Simulation summary

| formula | symmetry | method | result |
|---|---|---|---|
| RbCdIrBr4Cl2 | C2 | MACE-MPA-0+D3(BJ) (machine-learned potential) | B$_0$ 13 GPa |
| ZrBi$_2$CaO$_6$ | R3, #146 | r2SCAN | unit cell dimension a 5.932 Å; unit-cell edge length c 14.88 Å; volumetric mass density 7.088 g/cm³; mean NN distance 2.162 Å; min. Zr–1NN distance 2.047 Å; distance from Zr to its farthest first-shell neighbor 2.208 Å |